DFT results

| compound | symmetry | lab value | theory | εs |
|---|---|---|---|---|
| SiP2O7 | P21/c | - | r2SCAN meta-GGA | 8.1 |
| MgKAs | P4/nmm | - | r2SCAN meta-GGA | 10.6 |
| Au2CaCl4 | I4/mcm | - | HSE06 hybrid DFT | 6.9 |
| BeP2O6 | I41/a | - | r2SCAN+rVV10 | 4.0 |
| K2Na2Se3S3 | P1 | - | r2SCAN+rVV10 | 10.8 |
| Hg3Tl2S4 | C2/c | - | r2SCAN+rVV10 | 20.2 |
| Li3Ge2Cl7 | P-1 | - | r2SCAN+rVV10 | 33.8 |
| PaPtIn | F-43m | - | r2SCAN meta-GGA | 44.6 |
| CoTeCl | C2/m | - | r2SCAN+rVV10 | 12.3 |
| TeO2 | P21/c | TeO2 (P41212): static permittivity 23.4 (single crystal, 298 K) | r2SCAN+rVV10 | 10.4 |
| ZrLiNaF6 | P-31m | - | r2SCAN meta-GGA | 7.4 |
| beta-TaLi3O4 | C2/c | - | r2SCAN meta-GGA | 17.3 |
| PbS | Pnma | PbS (Fm-3m): static permittivity 170 | r2SCAN+rVV10 | 48.6 |
| ZrC2N4 | C2/m | - | r2SCAN+rVV10 | 17.8 |
| Mg9Se8I2 | R-3m | - | r2SCAN+rVV10 | 13.8 |
| MoCdTeO6 | P-421m | - | r2SCAN+D4 | 24.2 |
| LiO2 | C2/m | - | r2SCAN+rVV10 | 6.3 |
| LiBO2 | I-42m | - | r2SCAN+rVV10 | 3.8 |
| CdAgLaP2 | P3m1 | - | r2SCAN+rVV10 | 23.7 |
| OsPS | P21/c | - | r2SCAN meta-GGA | 21.0 |
| LiRbSiO3 | Cc | - | r2SCAN meta-GGA | 6.7 |
| CsV3O12SeTe | P63 | - | r2SCAN meta-GGA | 12.3 |
| CsLaW2O8 | P4/nnc | - | r2SCAN meta-GGA | 9.1 |
| Ti5La5NaO18 | R3 | - | r2SCAN meta-GGA | 83.4 |